Simulation summary

HfTiPd [P4/mmm] | r2SCAN | absorption of a small sphere in water (400 to 700 nm) 13 μm²/μm³ | absorption of a small sphere in water (700 to 1350 nm) 4.1 μm²/μm³
SrGa3Sn [Imm2] | r2SCAN | absorption of a small sphere in water (400 to 700 nm) 11 μm²/μm³ | absorption of a small sphere in water (700 to 1350 nm) 3.8 μm²/μm³
LaPt2Ga [Pnma] | r2SCAN | absorption of a small sphere in water (400 to 700 nm) 14 μm²/μm³ | absorption of a small sphere in water (700 to 1350 nm) 5.0 μm²/μm³
ZnAu2SiTe4 [I-42m] | r2SCAN+rVV10 | absorption of a small sphere in water (400 to 700 nm) 7.8 μm²/μm³ | absorption of a small sphere in water (700 to 1350 nm) 3.4 μm²/μm³
Au6Zn12Ga [R-3] | r2SCAN | absorption of a small sphere in water (400 to 700 nm) 9.0 μm²/μm³ | absorption of a small sphere in water (700 to 1350 nm) 2.9 μm²/μm³
LaAgAl4 [C2/m] | r2SCAN | absorption of a small sphere in water (400 to 700 nm) 12 μm²/μm³ | absorption of a small sphere in water (700 to 1350 nm) 3.4 μm²/μm³
Ag5GaAl2 [Immm] | r2SCAN | absorption of a small sphere in water (400 to 700 nm) 10 μm²/μm³ | absorption of a small sphere in water (700 to 1350 nm) 2.4 μm²/μm³
RhPd2Zn5 [I4/mmm] | r2SCAN | absorption of a small sphere in water (400 to 700 nm) 22 μm²/μm³ | absorption of a small sphere in water (700 to 1350 nm) 5.0 μm²/μm³
La4PdPt3 [Pmm2] | r2SCAN | absorption of a small sphere in water (400 to 700 nm) 15 μm²/μm³ | absorption of a small sphere in water (700 to 1350 nm) 9.4 μm²/μm³
HfZr2C2 [C2/c] | r2SCAN | absorption of a small sphere in water (400 to 700 nm) 16 μm²/μm³ | absorption of a small sphere in water (700 to 1350 nm) 7.4 μm²/μm³
Ca4C3S [P1] | r2SCAN | absorption of a small sphere in water (400 to 700 nm) 12 μm²/μm³ | absorption of a small sphere in water (700 to 1350 nm) 5.7 μm²/μm³
LaMg6Zn4 [P-6m2] | r2SCAN | absorption of a small sphere in water (400 to 700 nm) 12 μm²/μm³ | absorption of a small sphere in water (700 to 1350 nm) 3.5 μm²/μm³
Ca2Mg2Cu3 [C2/m] | r2SCAN | absorption of a small sphere in water (400 to 700 nm) 34 μm²/μm³ | absorption of a small sphere in water (700 to 1350 nm) 3.1 μm²/μm³
GaSnBiTe [R3m] | r2SCAN+rVV10 | absorption of a small sphere in water (400 to 700 nm) 7.1 μm²/μm³ | absorption of a small sphere in water (700 to 1350 nm) 0.94 μm²/μm³
ScMg3In [R3m] | r2SCAN | absorption of a small sphere in water (400 to 700 nm) 15 μm²/μm³ | absorption of a small sphere in water (700 to 1350 nm) 4.3 μm²/μm³
Ca3Y3MgSe8 [R-3m] | r2SCAN+rVV10 | absorption of a small sphere in water (400 to 700 nm) 0.97 μm²/μm³ | absorption of a small sphere in water (700 to 1350 nm) 3.4 μm²/μm³
MgPd7Sb2As2 [I4/mmm] | r2SCAN | absorption of a small sphere in water (400 to 700 nm) 17 μm²/μm³ | absorption of a small sphere in water (700 to 1350 nm) 3.8 μm²/μm³
Y2B3C [Pmm2] | r2SCAN | absorption of a small sphere in water (400 to 700 nm) 15 μm²/μm³ | absorption of a small sphere in water (700 to 1350 nm) 12 μm²/μm³
BaAu4Zn2 [I4/mmm] | r2SCAN | absorption of a small sphere in water (400 to 700 nm) 19 μm²/μm³ | absorption of a small sphere in water (700 to 1350 nm) 5.3 μm²/μm³
IrPtGa2 [P4/mmm] | r2SCAN | absorption of a small sphere in water (400 to 700 nm) 16 μm²/μm³ | absorption of a small sphere in water (700 to 1350 nm) 6.1 μm²/μm³
TiCuSn2 [P4/nmm] | r2SCAN | absorption of a small sphere in water (400 to 700 nm) 11 μm²/μm³ | absorption of a small sphere in water (700 to 1350 nm) 3.8 μm²/μm³
FeCu5Al2 [P4/mmm] | r2SCAN | absorption of a small sphere in water (400 to 700 nm) 22 μm²/μm³ | absorption of a small sphere in water (700 to 1350 nm) 3.6 μm²/μm³
Pt2HfGe [Cmcm] | r2SCAN | absorption of a small sphere in water (400 to 700 nm) 9.9 μm²/μm³ | absorption of a small sphere in water (700 to 1350 nm) 5.5 μm²/μm³
Pt3BBi [C2/m] | r2SCAN | absorption of a small sphere in water (400 to 700 nm) 14 μm²/μm³ | absorption of a small sphere in water (700 to 1350 nm) 4.4 μm²/μm³
Ag2Au3Ga2 [C2/m] | r2SCAN | absorption of a small sphere in water (400 to 700 nm) 15 μm²/μm³ | absorption of a small sphere in water (700 to 1350 nm) 2.8 μm²/μm³
ScZrRh6 [P6_3/mmc] | r2SCAN | absorption of a small sphere in water (400 to 700 nm) 13 μm²/μm³ | absorption of a small sphere in water (700 to 1350 nm) 3.1 μm²/μm³
NbV2 [Fd-3m] | r2SCAN | absorption of a small sphere in water (400 to 700 nm) 9.8 μm²/μm³ | absorption of a small sphere in water (700 to 1350 nm) 3.1 μm²/μm³
Pd2Zn5 [P4/mbm] | r2SCAN | absorption of a small sphere in water (400 to 700 nm) 22 μm²/μm³ | absorption of a small sphere in water (700 to 1350 nm) 3.8 μm²/μm³
Ni9Ge2As [P4/mmm] | r2SCAN | absorption of a small sphere in water (400 to 700 nm) 17 μm²/μm³ | absorption of a small sphere in water (700 to 1350 nm) 2.1 μm²/μm³
Mn3CrTe4 [P-3m1] | r2SCAN | absorption of a small sphere in water (400 to 700 nm) 9.2 μm²/μm³ | absorption of a small sphere in water (700 to 1350 nm) 3.9 μm²/μm³
Ca3LaPd2 [Pmc21] | r2SCAN | absorption of a small sphere in water (400 to 700 nm) 32 μm²/μm³ | absorption of a small sphere in water (700 to 1350 nm) 5.9 μm²/μm³
FeCoGaGe [F-43m] | r2SCAN | absorption of a small sphere in water (400 to 700 nm) 17 μm²/μm³ | absorption of a small sphere in water (700 to 1350 nm) 4.1 μm²/μm³